Computed values

Compound  Space group  System  Functional  Remark  ΔP$_{min}$, lowest principal value of the transition-state elastic dipole tensor less the orientational average of the ground-state one (P > 0 for expansion) [eV]  Intermediate principal component of the activation elastic dipole, saddle point minus orientation-averaged ground state (positive if it expands the crystal) [eV]  Largest principal value of the saddle-point elastic dipole tensor relative to the orientationally averaged ground-state dipole tensor (positive for lattice expansion) [eV]
HfSiO4  I41/amd  Ru migration by the interstitial mechanism, path: the lowest for long-range travel along one line, charge +2  DFT-PBEsol  a change of spin could lower the barrier; the supercell may bias an open shell's anisotropy; not checked against measurements  -2.3  9.9  14.0